| crystal | space group | system | experiment | theory | remark | result |
|---|---|---|---|---|---|---|
| ordered Sn$_{0.1}$Ge$_{0.9}$ | Cm | neutral vacant Ge site (site 5 of 9), 30-atom cell, Sn-rich | - | GGA-PBEsol | - | defect formation enthalpy ΔH$_f$ 2.30 eV |
| MgSi$_2$ | R$\bar{3}$m | neutral vacant Mg site, 48-atom cell | - | revPBE+D3(BJ) | doubtful | density of electronic states g(E) within roughly 0.4 eV on either side of the Fermi level 0.240 states/eV per atom |
| AgCuO | P4$_3$22 | (1 0 0) surface, 8.8 Å film | - | GGA-PBEsol | - | calculated band gap E$_g$ 0.00 eV |
| orthorhombic PdS2 | Pbca | sheet, 2 layers | - | DFT-LDA | - | electron affinity χ 4.80 eV |
| hafnium silicon selenide | P4/nmm | (1 0 0) surface, 9.0 Å film | - | HSEsol | - | calculated band gap E$_g$ 0.00 eV |
| BiSbSeTe$_2$ | R3m | neutral vacant Bi site, under +2.4% of biaxial strain in the (0001) plane, 35-atom cell, from the pure elements | - | PBE+D3(BJ) | - | defect formation enthalpy ΔH$_f$ 2.66 eV |
| ordered Ge$_{0.375}$Si$_{0.625}$ | R3m | Ga at the Si position (site 2 of 5), 1 in 20 | - | GFN1-xTB (tight binding) | - | calculated electronic gap between occupied and empty levels 0.000 eV |
| rock-salt ZrC | Fm-3m | (001) surface, 7.1 Å film | ZrC (Fm-3m): work function = 3.8 eV | DFT-LDA | - | WF 3.97 eV |